Calculated properties

formula	symmetry	case	method	calculated energy gap [eV]
ordered Sr0.5Ca0.5ScNO	Pm	-	HSE	3.1
ordered InAs0.8Sb0.2	I-4	+3.6% shear strain between [001] and [110]	WC	0.0
SrAgZnGa	R3m	-	HSE	0.0
TaNb3SbN3	Cm	-	OFR2	0.0